Compound, Symmetry, System, Functional, Remark, Result
BeTlBr3, C2/m, -, GAM, -, mean electron effective mass 0.54 m_e
Sr4MgZnSb3As, Cm, -, HSE06, -, formation energy -1.04 eV/atom
V2SeS3N6Cl4, P1, -, r2SCAN+D3(BJ), -, mean distance from Se to its 2 nearest neighbours 1.769 Å
Zr4CuAu3AlGa3, R3m, -, HSE06, -, computed band gap 0.28 eV
Au4Ag5, I4/mmm, -, PBEsol, without LO-TO splitting, highest zone-center phonon frequency 158 cm-1
Rh3Zn2Sb, P-3m1, "(11-20) surface, 6.5 Å film", r2SCAN, -, work function 4.75 eV
Y5CN4 (11-20), R-3m, d_slab = 3.4 Å, HISS, "doubtful: the k-points may have missed a band edge, or a crossing of bands", computed smallest direct gap 0.642 eV
Ni4Zn, R-3m, -, PBEsol+DMFT, -, largest lasting moment of a d shell in the paramagnet 0.320 μB; largest instantaneous moment of a d shell 1.038 μB
MnZnSnO4, Imma, -, PBEsol, -, lattice constant a 5.979 Å; lattice constant b 6.302 Å; lattice constant c 8.867 Å
MgCo, Fd-3m, "neutral cobalt interstitial, periodic cell with 24 atoms", PBEsol, -, density of states within about 0.4 eV of the Fermi level 0.991 states/eV per atom; spin polarisation near the Fermi level -43.46 %; net spin moment of the cell 13.51 μB; largest spin moment on one atom 1.497 μB
SrFe2ZrO6, Pmn21, -, HSE06, not the ground state, largest spin moment on one atom 4.102 μB
RuNi8 (100), I4/mmm, d_slab = 11.2 Å, PBEsol, -, work function 4.79 eV